Simulation summary

hybrid DFT (HSE06) predicts that Ge on P's site in zinc-blende GaP (F-43m) (charge 0, spin 1/2, about C1 symmetry, nucleus: Ge with 4 Ga at 2.38 to 2.52 Å, part of the defect and with the most spin) (remark: sensitive to the k-mesh; the isotropic part lacks core polarization) has a smallest-magnitude principal value of the ⁷³Ge hyperfine tensor of 23.1 MHz, an intermediate-magnitude principal value of the ⁷³Ge hyperfine tensor of 23.4 MHz and a principal component of A(⁷³Ge) with the largest absolute value of -24.0 MHz.